Computed values

formula	system	functional	remark	log10 of the forward rate constant in s⁻¹ at 200 °C	log10 of the forward rate constant in s⁻¹ at 300 °C	log10 of the forward rate constant in s⁻¹ at 400 °C
reaction Ni(CO)4* → Ni(CO)3* + CO* on Ni-terminated δ-Ni2Si(100) (axes b < a < c) precovered with 13.4 Si per nm²	A = 1.05 nm²	harmonic transition-state theory on r2SCAN+rVV10//rev-vdW-DF2	the same calculation in rev-vdW-DF2 missed its lab check on clean surfaces' barriers; the surface itself rearranges; may be too fast, as any rise to the separated fragments isn't counted	6.3	7.4	8.2